DFT results

When NaCd3 (#225) is calculated with r²SCAN+rVV10, the average volume per atom is 22 Å3/atom.

When AlSiTe (P-3m1) is calculated with r2SCAN, the average volume per atom is 28 Å3/atom.

We ran r²SCAN+rVV10 on Sr3InRhO6 (#167) and found that its average volume per atom is 14 Å3/atom.

When Y4InSe3 (#139) is calculated with r2SCAN, the average volume per atom is 26 Å3/atom.